indium(III) arsenate (InAsO4) (P2_1/c)
functional: SevenNet-l3i5 (machine-learned potential)
ΔH_f: -1.30 eV/atom
experiment: InAsO4 (phase not stated): formation enthalpy -233.8 kcal/mol (298 K)

CdHg2MgSe4 (P-1)
functional: LAK
calculated lowest direct band-gap energy E_dir: 1.921 eV

IrSbTa5V (Pmm2)
functional: r²SCAN
bulk elastic modulus: 219 GPa

orthorhombic benzene (C6H6)
functional: r2SCAN+D3(BJ)
maximum first-shell bond length around hydrogen: 1.084 Å